formula & space group & case & method & theoretical band gap [eV] \\
\hline
monoclinic Al$_2$GaTi$_2$Zn & P2/m, No. 10 & - & HSE12s & 0.00 \\
monoclinic Se$_2$Te & C2, No. 5 & 2D slab, N = 3 layers & HSE06+D3 & 1.99 \\